Computed values

Crystal; Symmetry; Case; Functional; Remark; Result
monoclinic gallium sesquioxide; -; P_O center, on O bonded to 3 Ga at 1.91 Å on average, magnetization 1 μB per cell at charge +2 and 0 μB per cell at charge +1, not the lowest-energy form at charge +1; HSE; "one charge is never the lowest (negative U); the host also self-traps holes; such barriers missed their lab check, and real ones can be far lower"; "classical hole capture barrier at charge +1 from the configuration coordinate diagram 0.26 eV; hole capture barrier from Marcus theory (initial charge state +1) 0.20 eV"
zinc-blende GaAs; F-43m; O on As's site next to a vacancy of Ga, net spin 1 μB at charge -1 and 0 μB at charge -2; HISS; "from an extrapolated curve; such barriers missed their lab check, and real ones can be far lower"; height of the crossing point above the initial-state minimum in the configuration coordinate diagram, electron capture at q = -1 0.29 eV
m-hafnium(IV) oxide; -; V_O–Sc_Hf pair, on O bonded to 3 Hf at 2.08 Å on average, magnetization 1 μB per cell at charge 0 and 0 μB per cell at charge -1, not the lowest-energy form at charge -1; DD-r2SCAN; such barriers missed their lab check, and real ones can be far lower; "height of the crossing point above the initial-state minimum in the configuration coordinate diagram, electron capture at q = 0 0.08 eV; non-radiative electron-capture barrier by Marcus theory, starting from charge state 0 0.06 eV"
aluminium nitride (AlN); -; O_i center, total spin moment of 1 μB in the +1 charge state and 0 μB in the 0 charge state; DD-r2SCAN; "the same atoms are lower as another defect; such barriers missed their lab check, and real ones can be far lower"; "classical hole capture barrier at charge 0 from the configuration coordinate diagram 0.00 eV; hole capture barrier from Marcus theory (initial charge state 0) 0.00 eV"
gallium mononitride (GaN); -; V_N–Mn_Ga pair, total spin moment of 4 μB in the +3 charge state and 3 μB in the +2 charge state; r²SCAN; "the spin is unsure; one charge would lose its carrier to a band; from an extrapolated curve; such barriers missed their lab check, and real ones can be far lower"; "height of the crossing point above the initial-state minimum in the configuration coordinate diagram, electron capture at q = +3 2.31 eV; non-radiative electron-capture barrier by Marcus theory, starting from charge state +3 1.31 eV; hole capture barrier from Marcus theory (initial charge state +2) 0.31 eV"
anatase (titanium(IV) oxide); -; Co_Ti center, total spin moment of 3 μB in the 0 charge state and 4 μB in the -1 charge state, with a metastable structure in the 0 charge state; r²SCAN; "the same atoms are lower as another defect; a lower electronic state was found; the carrier changes its orbital on the way; the host also self-traps holes; from an extrapolated curve; such barriers missed their lab check, and real ones can be far lower"; classical hole capture barrier at charge -1 from the configuration coordinate diagram 0.00 eV
m-zirconium(IV) oxide; -; N_O center, on O bonded to 3 Zr at 2.09 Å on average, magnetization 0 μB per cell at charge +3 and 1 μB per cell at charge +2, not the lowest-energy form at charge +3; r²SCAN; "one charge is never the lowest (negative U); a lower electronic state was found; the host also self-traps holes; such barriers missed their lab check, and real ones can be far lower"; "classical hole capture barrier at charge +2 from the configuration coordinate diagram 0.25 eV; hole capture barrier from Marcus theory (initial charge state +2) 0.24 eV"
bixbyite diindium trioxide; Ia-3; As_O center, total spin moment of 1 μB in the +2 charge state and 0 μB in the +1 charge state; HSE; "it has rearranged away from the named sites; one charge is never the lowest (negative U); such barriers missed their lab check, and real ones can be far lower"; "height of the crossing point above the initial-state minimum in the configuration coordinate diagram, electron capture at q = +2 0.03 eV; non-radiative electron-capture barrier by Marcus theory, starting from charge state +2 0.03 eV"